Simulation summary

formula	case	theory	remark	O 1s core-level shift from the substrate line (final-state part only) [eV]
(0001) face of wurtzite-structure ZnO after hydroxylation, carrying 5.6 OH bridges per nm²	surface O atom (bonded to 2 H and Zn; donating an H bond to O; 0.6 Å above the adsorbate-free surface's top heavy atom) beside reacted trisilylamine (split into H8NSi3 (on O and Zn) and H (on Zn)), coverage 0.92 × 10¹⁴ cm⁻²	r²SCAN ΔSCF on r²SCAN+rVV10 geometries	its lab check passed, but had no case like this; the slab has an unscreened polarization field; other products may be lower	1.89